Computed values

Calculations on a vacancy of O in hexagonal La2O3 (P-3m1) (charge -2, spin 1, on the O site with 4 La at a mean 2.39 Å, about C3v symmetry, nucleus: La with 7 O at 2.36 to 2.78 Å, 5.43 Å from the atom with the most spin, mean of 3 alike) with DFT-HSE06 (remark: hardly checked against measurements for such a metal; the orbital term is left out, and may be large; the isotropic part lacks core polarization) yield an A_iso(¹³⁹La) of -7.77 MHz and a lanthanum-139 axial hyperfine parameter b (with A∥ = a + 2b) of 1.13 MHz.

With DD-PBE0 on HSE06 geometries, we obtain for a complex of an O vacancy and La incorporated on the Hf sublattice in monoclinic hafnium(IV) oxide (P2₁/c) (charge +2, spin 1/2, on the O site with 3 Hf at a mean 2.08 Å, about C1 symmetry, nucleus: La with 8 O at 2.22 to 3.26 Å, part of the defect, 3.26 Å from the atom with the most spin) (remark: the isotropic part lacks core polarization) an A_iso(¹³⁹La) of -7.93 MHz and a lanthanum-139 axial hyperfine parameter b (with A∥ = a + 2b) of 0.84 MHz.

With DFT-HSE06, we obtain for La incorporated on the Hf sublattice in hafnium zirconate (HfZrO₄) (Pc) (polar orthorhombic phase, Hf and Zr in alternate (001) planes, charge +1, spin 1, about C1 symmetry, nucleus: La with 8 O at 2.29 to 3.04 Å, part of the defect, 4.7 Å from the atom with the most spin) (remark: a lower, rearranged state exists; the defect's images may have set the spin's place; the isotropic part lacks core polarization) an A_iso(¹³⁹La) of 70.4 MHz and a lanthanum-139 axial hyperfine parameter b (with A∥ = a + 2b) of 21.7 MHz.